Formula & Space group & Theory & Remark & Formation energy per atom [eV/atom] \\
\hline
PtPdTe2Se2 & Pm & vdW-DF-cx & doubtful: it includes the strain energy of another functional's geometry & -0.4 \\
MoNi3 & Pmmn & PET-OMat-S (machine-learned potential) & - & -0.1 \\